{"compound": "Pt₅Cu₃", "space_group": "R3̄m", "method": "r2SCAN+SOC", "density of electronic states g(E) within roughly 0.4 eV on either side of the Fermi level [states/eV per atom]": 0.694}
{"compound": "TiRe₂S₃Se₃", "space_group": "Cm", "method": "r2SCAN+D3(BJ)", "V/N [Å³ per atom]": 19.2}
{"compound": "Pt5Ni", "system": "(010) film, about 12 Å thick, with Pd for the outermost Pt", "method": "DFT (PBEsol)", "remark": "doubtful", "net magnetic moment μ [μ_B/atom]": 0.27}
{"compound": "K₂CaCdSb₂", "space_group": "P4̄m2", "system": "Zn_Cd center, 1 in 4", "method": "DFT (PBEsol)", "substitution energy [eV]": 0.42}
{"compound": "ZrPdAs", "space_group": "P31m", "system": "Asᵢ[0] center, 27-atom cell, from the pure elements", "method": "hybrid DFT (HSE06)", "remark": "doubtful: it includes the strain energy of another functional's geometry", "E_f [eV]": 2.87}
{"compound": "CaLa₂Ag₆", "space_group": "P6/mmm", "method": "vdW-DF2", "remark": "doubtful: it includes the strain energy of another functional's geometry", "formation energy per atom [eV per atom]": -0.32}
{"compound": "Hf₆NiPd₅Ga₆", "space_group": "P3", "system": "far pair", "method": "rev-vdW-DF2", "density of electronic states g(E) within roughly 0.4 eV on either side of the Fermi level [states/eV per atom]": 0.419}
{"compound": "BaAg₂SiSe₂Te₂", "space_group": "Fmm2", "system": "(110) face, 7.3 Å film", "method": "DFT (PBEsol)", "surface energy per unit area [J/m²]": 0.22}
{"compound": "TiVCrMn", "space_group": "F4̄3m", "system": "(110) face, 8.2 Å film", "method": "DFT (LDA)", "work function [eV]": 4.82}
{"compound": "W₃Mo", "space_group": "C2/m", "system": "Pb_Mo center, 1 in 8", "method": "HSEsol", "density of electronic states g(E) within roughly 0.4 eV on either side of the Fermi level [states/eV per atom]": 0.327}
{"compound": "HfS₂Br₂", "system": "Te_S center (site 2 of 2) in a sheet, 1 in 12", "method": "DFT (LDA)", "ionization potential [eV]": 6.06}
{"compound": "MgHg₂Zn₂Te₅", "space_group": "R3m", "method": "PET-OMAD-S (machine-learned potential)", "wavenumber of the lowest-lying optical phonon at the Brillouin zone centre (negative if imaginary) [1/cm]": 15.28}
{"compound": "FeCu₃O₆", "space_group": "Cmmm", "system": "N_O center (4-fold site), 1 in 18", "method": "vdW-DF-cx", "remark": "not the ground state", "density of electronic states g(E) within roughly 0.4 eV on either side of the Fermi level [states/eV per atom]": 0.608, "spin polarisation near the Fermi level [%]": 3.95, "cell spin magnetic moment [μ_B]": 7.845, "largest on-site spin moment [μ_B]": 2.941}
{"compound": "TaRu₆Al₅", "space_group": "C2/m", "system": "Ni_Ru center (next to 7 Al, 6 Ru and 1 Ta), 1 in 18", "method": "SevenNet-0 (machine-learned potential)", "substitution energy [eV]": -0.07}
{"compound": "Ti₅Co₄Al", "space_group": "P4/mmm", "system": "(110) face, 8.1 Å film", "method": "DFT (PBEsol)", "net magnetic moment μ [μ_B/atom]": 0.00}
{"compound": "Mg4RhNi", "space_group": "P4/mmm", "system": "(110) surface, 8.8 Å film", "method": "DFT (PBEsol)", "surface energy per unit area [J/m²]": 1.30}
{"compound": "Mo₄S₅Se₂Te", "space_group": "Pm", "system": "two-dimensional structure, 3 layers", "method": "rVV10", "cleaving energy [J/m²]": 0.50}
{"compound": "La₂Pt₃Zn₄In", "space_group": "P4̄m2", "system": "Laᵢ[0] center, 30-atom cell", "method": "DFT (PBEsol)", "density of electronic states g(E) within roughly 0.4 eV on either side of the Fermi level [states/eV per atom]": 0.543}
{"compound": "magnesium metastannate", "space_group": "R3c", "method": "rigid-ion Morse (force field)", "V/N [Å³ per atom]": 11.2}
{"compound": "Al₂S₂Se", "space_group": "C2/m", "method": "PET-MAD-S 1.6+D3(BJ) (machine-learned potential)", "bulk modulus B [GPa]": 37}
{"compound": "AuInCr₄S₈", "space_group": "F4̄3m", "system": "V_Cr[0] center, 28-atom cell", "method": "hybrid DFT (HSE06)", "calculated largest energy gap near the Fermi level [eV]": 0.482, "calculated ε(lowest unoccupied) − ε(highest occupied) [eV]": 0.482, "cell spin magnetic moment [μ_B]": 18, "largest on-site spin moment [μ_B]": 3.081}
{"compound": "La2Fe3", "space_group": "P-3m1", "method": "DFT (LDA)", "density of electronic states g(E) within roughly 0.2 eV on either side of the Fermi level [states/eV per atom]": 1.213, "spin polarisation near the Fermi level [%]": 5.40, "largest on-site spin moment [μ_B]": 1.494}
{"compound": "Zr₃Ti₅PN₇", "space_group": "P1", "system": "close pair", "method": "DFT (PBEsol)", "remark": "doubtful: the reference from which the result counts may be unsound", "pair interaction energy E_int (negative values indicate attraction) [eV]": -0.509}
{"compound": "ZrCu₂Zn", "space_group": "Fm3̄m", "system": "(110) face, 4.3 Å film", "method": "WC", "remark": "doubtful: it includes the strain energy of another functional's geometry", "surface energy per unit area [J/m²]": 2.09}
{"compound": "PdSeS", "space_group": "P3m1", "system": "two-dimensional structure, 2 layers", "method": "r2SCAN+D3(BJ)", "density of electronic states g(E) within roughly 0.2 eV on either side of the Fermi level [states/eV per atom]": 0.298}
{"compound": "Al₅PSb₄", "space_group": "R3m", "system": "Zn_Al center (site 1 of 5), 1 in 20", "method": "DFT (r2SCAN)", "a-axis lattice constant [Å]": 4.254, "c-axis lattice parameter [Å]": 52.66, "average nearest-neighbor distance at the 4-coordinate dopant site [Å]": 2.579, "ΔV/V (per-atom volumes) [%]": -0.243}
{"compound": "HfPtPd₂", "space_group": "P4/mmm", "method": "DFT (PBEsol)", "formation energy per atom [eV per atom]": -0.97}
{"compound": "V2CS2", "space_group": "P-3m1", "method": "r2SCAN+D3(BJ)", "density of electronic states g(E) within roughly 0.4 eV on either side of the Fermi level [states/eV per atom]": 0.348}
{"compound": "Sc₂InSe", "space_group": "R3̄m", "system": "(112̄0) face, 3.6 Å film", "method": "hybrid DFT (HSE06)", "work function [eV]": 3.51}
{"compound": "manganous sulfate", "space_group": "Cmcm", "method": "DFT (LDA)", "net magnetic moment μ [μ_B/atom]": 0.83}
{"compound": "MnBiSe₂Br", "space_group": "Pnma", "system": "(010) face, 8.0 Å film", "method": "r2SCAN+rVV10", "remark": "not the ground state", "net magnetic moment μ [μ_B/atom]": 1.00}
{"compound": "TaCo₃", "space_group": "P6₃/mmc", "system": "Ni_Co center, 1 in 18", "method": "SOGGA11", "remark": "doubtful: it includes the strain energy of another functional's geometry", "substitution energy [eV]": -0.07}